Simulation summary

| Compound | Case | Theory | Remark | Average phonon-defect scattering rate at 2 THz due to force-constant changes only [ns⁻¹] | Average phonon-defect scattering rate at 3 THz due to force-constant changes only [ns⁻¹] | Average phonon-defect scattering rate at 4 THz due to force-constant changes only [ns⁻¹] | Average phonon-defect scattering rate at 6 THz due to force-constant changes only [ns⁻¹] | Average phonon-defect scattering rate at 8 THz due to force-constant changes only [ns⁻¹] | Average phonon-defect scattering rate at 12 THz due to force-constant changes only [ns⁻¹] |
|---|---|---|---|---|---|---|---|---|---|
| 4H-carborundum | substitutional As impurity at the C site, 4H phase, 1×10²⁰ cm⁻³ defects on C h sites, charge state +1, without free-carrier scattering | PBEsol (partly with r2SCAN force constants) + T-matrix and Boltzmann transport | the same calculation in r2SCAN missed its lab check on dopants that give free carriers; the defect's scattering is probably a little low | 0.057 | 0.31 | 1.1 | 9.8 | 110 | 52 |